First-principles data

La2Cr2Si2C (I4/mmm) was studied in r²SCAN+rVV10, where its magnetization equals 0.19 T and its P(EF) equals -41 %.
Within DFT-r2SCAN, Sr2BiV3O11(001) surface (P-1) (top layer O, then O and SrBiO, from the bulk band edges) is found to have an IP of 6.47 eV.
An Al-on-Cu antisite defect in 3R-copper aluminum dioxide was studied in r²SCAN with HSE06 band edges, where its full width at half maximum of the emission band at 300 K for hole capture at charge 0 equals 0.38 eV.
The (101) surface of SbAsS3 (Pnma) (ending in S over S) was studied in r²SCAN+rVV10, where its computed energy gap at the surface equals 1.49 eV.
alpha-caesium chloride(211) surface (top layer a half layer of CsCl, then CsCl, from the bulk band edges) was studied in r²SCAN+rVV10, where its EA equals 0.22 eV.
Within DFT-r2SCAN, La2Ni5B4(001) surface (C2/m) (top layer La, then B) is found to have a workfunction of 1.66 eV.
A dilute Si dopant in iridium(IV) oxide (P4_2/mnm) was studied in DFT-r2SCAN (remark: it replaces Ir), where its ΔH_soln (at solute saturation) equals 1.55 eV and its change in volume on solute incorporation equals -8.4 Å³ per solute atom.
Within DFT-r2SCAN, hexavanadium tridecaoxide(001) surface (C2/m) (top layer 2 O, then O) is found to have a sphere-integrated magnetisation of the outermost vanadium atoms of 0.41 μB.
Within DFT-r2SCAN, the (001) surface of Pr2AlGe6 (C2/m) (ending in 4 Ge over Al) is found to have a direction-averaged surface stress (tensile positive) of 1.3 N/m.
Within r²SCAN+rVV10, Bi2SeS2(010) surface (Immm) (top layer Bi2SeS2, then Bi2SeS2, from the bulk band edges) is found to have an IP of 5.29 eV.
Within r²SCAN with HSE06 band edges, substitutional Eu on the Al site in aluminium nitride (P4_2/mnm) is found to have a no. of unpaired e⁻ (charge +1) of 5, a no. of unpaired e⁻ (charge 0) of 6 and a no. of unpaired e⁻ (charge -1) of 7.
Interstitial Sb diffusion in zircon-type hafnium(IV) silicate (+3 charge state) was studied in DFT-HSE06, where its E_mig along [0 0 1] equals 1.93 eV.
Y on Sr's site in SrYF5 (C2/c) (in the growth that favours it most) was studied in r²SCAN with HSE06 band edges, where its ΔHf (EF = E_VBM + Eg/2) equals -2.07 eV.
Within DFT-r2SCAN, a neutral vacant O site in Ca3CuIrO6 (C2/c) (8f site at (0.05, 0.35, 0.04), O-rich conditions) is found to have a defect formation enthalpy ΔHf of 3.24 eV.
Within r²SCAN+rVV10 with HSE06 band edges, N vacancy in SrCa2BiN (P4/mmm) (remark: further charges may be stable) is found to have a (+1/+2) CTL above the VBM of 0.57 eV, a (+1/+2) CTL below the CBM of 0.26 eV, a (0/+1) CTL above the VBM of 0.82 eV and a (0/+1) CTL below the CBM of 0.01 eV.
The (100) surface of PdSiSe3 (C2/m) (ending in Se over Se and Pd, from the bulk band edges) was studied in r²SCAN+rVV10, where its IP equals 5.75 eV.
A disordered solid solution of Zr0.938V0.062O2 (P2_1/c) was studied in DFT-HSE06, where its computed Eg equals 3.14 eV.
P on Si's site in GeSi2O6 (C2/c) (in the growth that favours it most) was studied in r²SCAN with HSE06 band edges, where its energy of formation for net charge +1 with the electron chemical potential at the VBM equals -3.33 eV, its energy of formation for net charge 0 with the electron chemical potential at the VBM equals 1.86 eV and its energy of formation for net charge -1 with the electron chemical potential at the VBM equals 6.77 eV.
Substitutional Si on the B site in tin(II) tetraborate (Pmn2_1) (Wyckoff site 4b, x = 0.12, y = 0.67, z = 0.45, growth conditions minimizing the defect formation energy) was studied in r²SCAN with HSE06 band edges, where its energy of formation for net charge +1 with the electron chemical potential at the VBM equals -0.59 eV and its energy of formation for net charge -1 with the electron chemical potential at the VBM equals 8.33 eV.
Within r²SCAN with HSE06 band edges, substitutional Ba on the In site in IGZO (R3m) (remark: further charges may be stable) is found to have a (−1/0) CTL above the VBM of 0.73 eV and a (−1/0) CTL below the CBM of 2.28 eV.
Cl migration by the interstitial mechanism in BAs (zinc-blende, charge +1) was studied in DFT-HSE06 (remark: this method missed its lab check), where its 3D migration barrier equals 1.72 eV.
Interstitial Au diffusion in 4H-carborundum (-1 charge state) was studied in RPA+ on r²SCAN's orbitals (remark: this method missed its lab check), where its (0 0 1) in-plane migration barrier equals 1.56 eV.
Within r²SCAN+U, a (100) slab of rhodonite (CaMn4Si5O15) (top layer MnO, then O) is found to have an E − E_VBM of occupied surface states of 0.11 eV, an energy separation of unfilled surface states below the conduction-band bottom of 0.64 eV and a direction-averaged surface stress (tensile positive) of 0.8 N/m.
Within DD-RSH-CAM, a Nb self-interstitial in lanthanum orthoniobate (I4_1/a) is found to have a (+4/+5) CTL above the VBM of 3.19 eV, a (+4/+5) CTL below the CBM of 3.86 eV, a (+3/+4) CTL above the VBM of 3.25 eV, a (+3/+4) CTL below the CBM of 3.80 eV, a (+2/+3) CTL above the VBM of 4.05 eV and a (+2/+3) CTL below the CBM of 3.00 eV.